{"formula": "hexagonal Zr", "sg": "P6₃/mmc", "case": "Pd dissolved", "xc": "RPBE on r2SCAN geometries", "remark": "the same calculation in r2SCAN missed its lab check on differences between solutes", "equilibrium vacancy-mechanism diffusion activation energy Q, measured from its lowest-energy site [eV]": 2.67}
{"formula": "cubic Mo", "sg": "Im3̄m", "case": "Ir dissolved", "xc": "r2SCAN", "remark": "this method missed its lab check on differences between solutes", "equilibrium vacancy-mechanism diffusion activation energy Q, measured from its lowest-energy site [eV]": 3.79}
{"formula": "cubic Rh", "sg": "Fm3̄m", "case": "Ca dissolved", "xc": "PBEsol on r2SCAN geometries", "remark": "the same calculation in r2SCAN missed its lab check on differences between solutes", "equilibrium vacancy-mechanism diffusion activation energy Q, measured from its lowest-energy site [eV]": 3.63}
{"formula": "hexagonal Re", "sg": "P6₃/mmc", "case": "La dissolved", "xc": "PBEsol on r2SCAN geometries", "remark": "the same calculation in r2SCAN missed its lab check on differences between solutes; may not be converged with the cell's size; this route is in doubt", "equilibrium vacancy-mechanism diffusion activation energy Q, measured from its lowest-energy site [eV]": 4.22}
{"formula": "cubic Ag", "sg": "Fm3̄m", "case": "Li dissolved", "xc": "optB86b-vdW on r2SCAN geometries", "remark": "the same calculation in r2SCAN missed its lab check on differences between solutes", "equilibrium vacancy-mechanism diffusion activation energy Q, measured from its lowest-energy site [eV]": 1.56}
{"formula": "hexagonal Os", "sg": "P6₃/mmc", "case": "Ta dissolved", "xc": "RPBE on r2SCAN geometries", "remark": "the same calculation in r2SCAN missed its lab check on differences between solutes", "equilibrium vacancy-mechanism diffusion activation energy Q, measured from its lowest-energy site [eV]": 5.91}
{"formula": "hexagonal Ti", "sg": "P6₃/mmc", "case": "Os dissolved", "xc": "r2SCAN", "remark": "this method missed its lab check on differences between solutes; this route is in doubt", "equilibrium vacancy-mechanism diffusion activation energy Q, measured from its lowest-energy site [eV]": 2.99}
{"formula": "hexagonal Hf", "sg": "P6₃/mmc", "case": "Mo dissolved", "xc": "r2SCAN", "remark": "this method missed its lab check on differences between solutes", "equilibrium vacancy-mechanism diffusion activation energy Q, measured from its lowest-energy site [eV]": 3.04}
{"formula": "Nb", "sg": "Im-3m", "case": "dissolved Rh", "xc": "optB86b-vdW on r2SCAN geometries", "remark": "the same calculation in r2SCAN missed its lab check on differences between solutes", "equilibrium vacancy-mechanism diffusion activation energy Q, measured from its lowest-energy site [eV]": 4.13}
{"formula": "Au", "sg": "Fm-3m", "case": "dissolved Hf", "xc": "r2SCAN", "remark": "this method missed its lab check on differences between solutes", "equilibrium vacancy-mechanism diffusion activation energy Q, measured from its lowest-energy site [eV]": 1.80}
{"formula": "cubic Ir", "sg": "Fm3̄m", "case": "Bi dissolved", "xc": "PBEsol on r2SCAN geometries", "remark": "the same calculation in r2SCAN missed its lab check on differences between solutes", "equilibrium vacancy-mechanism diffusion activation energy Q, measured from its lowest-energy site [eV]": 3.80}